DFT results

r2SCAN+rVV10 run on bilayer of WSSe (Se-W-S from the bottom) on MoSSe (Se-Mo-S from the bottom) in AbA AbA stacking, site order bottom to top, uppercase = anion, coherently strained layers (remark: not checked against measurements) finished: relative energy with respect to AbA BcB stacking = 65.70 meV per unit cell, interlayer distance between facing atomic planes = 3.783 Å, potential step (top vacuum minus bottom vacuum) = -1390.0 mV
ωB97M-V/SMD//B3LYP-D4 run on transition state 2 of the Si(OH)3-OSi(OH)3 + OH⁻ reaction in aqueous solution (Si–O scission, cluster model of SiO2), no further explicit waters, etchant at 1 mol/L, associative path; at this point: Si-O breaks finished: WBI of the Si–O bond to the leaving group = 0.24, central Si atomic charge (IAO) = 1.89 e, net atomic charge of the leaving O from IAO population analysis = -1.10 e
r2SCAN on r2SCAN+rVV10 geometries run on a free-standing (100) film of 6 cation layers cut from cubic (fluorite, Fm-3m) CeO2, bare (remark: not checked against measurements) finished: surface energy γ (mean of both faces) = 1.67 J m⁻², energy relative to the bulk cubic (fluorite, Fm-3m) phase = 512.7 meV per cation, unsigned vacuum potential jump ΔV_vac between opposite faces = 0.00 eV
RPBE ΔSCF on r2SCAN+rVV10 geometries run on bare NiAl(110), surface Al atom (bonded to 6 Ni and 4 Al, and to I of the adsorbate; 0.1 Å below the adsorbate-free surface's top heavy atom) beside reacted HI (split into I (on Al and Ni) and H (on Ni)), coverage 1.08 per nm² (remark: its lab check passed, but had no case like this; its calibration, in a metal, may not carry over; other products may be lower) finished: Al 2p3/2 core-electron binding energy (CEBE) from EF on a scale anchored to one measured line = 73.02 eV
DD-RSH-CAM run on monoclinic Al7BN8 (space group Cm, no. 8), Ta_B, alloy with ordered site occupancies finished: d_min(Ta–N), q = +2 = 1.94 Å, displacement of Ta from the lattice site in charge state +2 = 0.15 Å, d_min(Ta–N), q = +1 = 1.98 Å, displacement of Ta from the lattice site in charge state +1 = 0.29 Å, d_min(Ta–N), q = 0 = 2.08 Å, displacement of Ta from the lattice site in charge state 0 = 0.36 Å
LAK on r2SCAN geometries run on amorphous In-Zn oxide (In:Zn = 1:3), In atom (bonded to 6 O; 3.65 Å from the defect) at an O vacancy holding one H (charge -1; as H on metal; the missing O was bonded to 2 In and 2 Zn; nearest metals Zn at 1.8 Å, In at 2.0 Å, In at 2.3 Å, Zn at 2.4 Å and Zn at 3.3 Å) (remark: such values missed their lab check, which had only other elements; a learned potential made the glass; it may ionize in a larger cell; metals trap two of the electrons, and in HSE06 such forms are almost never as stable as charge +1) finished: quadrupole coupling constant C_Q of ¹¹⁵In = 111 MHz
PW6B95-D3(BJ)//ωB97X-D3(BJ) run on gas-phase oxidative addition IrCp + SiH2Cl2 → Ir(SiH2Cl)CpCl (remark: the same calculation in ωB97M-V missed its lab check on transition metals' reaction enthalpies; strong spin-orbit coupling is left out) finished: reaction enthalpy ΔHr (298 K) = -313.6 kJ mol⁻¹
r2SCAN meta-GGA run on zinc-blende SiGe (space group F-43m), N on Si's site, an ordered alloy, charge +1 (remark: such values missed their lab check; one k-point can split like atoms by about 0.3 eV) finished: average change in germanium 2p binding energy from its perfect-crystal value for 4 atoms 2.1 Å from the defect center (initial-state approximation) = 1.19 eV
LDA on PBEsol geometries run on tetragonal titanium trialuminide (space group I4/mmm, no. 139), randomly located oxygen interstitial defects (O_i), D0₂₂ structure, 6.2 defects per 100 lattice sites finished: electronic density of states at the Fermi energy, N(EF) = 0.46 states/(eV atom)
r2SCAN meta-GGA run on amorphous InGaZnO4, Zn atom (bonded to 5 O; 2.42 Å from the defect) at an O vacancy (charge +2; the missing O was bonded to 1 In and 3 Zn; nearest metals Zn at 2.0 Å, In at 2.2 Å, Zn at 2.4 Å, Zn at 2.7 Å and Zn at 3.3 Å) (remark: not checked against measurements; a learned potential made the glass; includes a lasting rearrangement of the glass; without the cell's charged background, about 0.2 eV higher per unit of positive charge; with the core hole its sign may differ) finished: initial-state Zn 1s binding energy relative to the average for zinc in the defect-free film = 0.51 eV, Zn 1s binding energy shift in the initial-state approximation, relative to the same atom without the defect = 0.23 eV
PBE0-D3(BJ) on r2SCAN+rVV10 geometries run on hydrogenated amorphous SiC with 42 atomic percent hydrogen (simulated as Si40C44H60), reaction Si-C + HF → Si-F + H-C of one molecule with one Si-C bond, for one 1.9 Å bond chosen for a low-energy transition state, attacked Si bonded to 4 C, leaving C bonded to 4 Si at 86°, 121° and 122° to that bond (remark: barely checked against measurements; the glass is a bond-switching model; probably about 0.2 eV too low, to judge by coupled cluster on molecules) finished: reaction barrier measured from the free molecule and the empty glass = 0.68 eV, ΔE‡ relative to the molecule's lowest minimum beside the bond = 1.01 eV
r2SCAN-D4//ωB97X-D3(BJ) run on gas-phase dissociative ionization e⁻ + HfH(NMe2) → HfH⁺ + NMe2 + 2 e⁻ (remark: not checked against measurements; the spin-orbit correction may lower a closed shell slightly too much) finished: thermodynamic energy threshold E_thr at 0 K = 10.78 eV
PBEsol (partly with r2SCAN force constants) + Boltzmann transport (3- and 4-phonon and isotope scattering) run on wurtzite GaN (space group P63mc), 300 K, relaxation-time approximation finished: mean free path below which phonons carry 10% of the heat = 70 nm, mean free path below which phonons carry 50% of the heat = 350 nm, mean free path below which phonons carry 90% of the heat = 4900 nm
rev-vdW-DF2 run on Mo(CH2CHCHCH2)2 adsorbed on the Mo(110) surface finished: net adsorbate charge (Bader partitioning of the electron density) = -2.10 e, ΔWF on adsorption, 1.12 nm² per adsorbate = -1.06 eV, largest harmonic frequency of the adsorbed species = 3047 cm-1
r2SCAN meta-GGA run on amorphous In-Ga-Zn-O (In:Ga:Zn = 4:2:3), O atom (bonded to 2 In, 1 Ga and 1 Zn; 3.15 Å from the defect) at interstitial H (charge -1; as a hydroxyl; nearest metals In at 2.3 Å, Zn at 2.5 Å, In at 2.6 Å, Zn at 2.8 Å and In at 2.9 Å) (remark: such values missed their lab check; a learned potential made the glass; metals trap two of the electrons, and in HSE06 such forms are almost never as stable as charge +1; includes a lasting rearrangement of the glass) finished: ¹⁷O quadrupole coupling constant (C_Q) = 2.38 MHz, electric-field-gradient (EFG) asymmetry η = 0.67
harmonic transition-state theory on RPBE//rev-vdW-DF2 run on SiH3CH3 dissociation into CH3 and SiH3 on the Si-terminated (011) surface of PtSi (lattice axes b < a < c) (remark: the reactant is unbound in this method, so this means little) finished: log₁₀ of the forward rate constant kf (s⁻¹) at 200 °C = -4.6, log₁₀ of the forward rate constant kf (s⁻¹) at 300 °C = -1.8, log₁₀ of the forward rate constant kf (s⁻¹) at 400 °C = 0.1